Computed values

formula & system & functional & remark & E(TS) − E(adsorbed reactants) [eV] & ΔE$_{TS}$ (vs. separated reactants) [eV] & E(TS) − E(adsorbed products) [eV] & overall activation energy (maximum energy increase from any state to any later state, including desorption) [eV] \\
\hline
AlN(10-10), with one NH2 on each top Al and one H on each top N & reaction N-H* + SiH2(NEt2)2 → N-SiH2(NEt2)* + HNEt2 (first ligand exchange), 0.93 nm² cell & RPBE//r2SCAN+rVV10 & r2SCAN+rVV10 missed its lab check on barriers; a higher saddle may lie on the way; crowded by its periodic images & 1.48 & 2.05 & 1.15 & 2.05 \\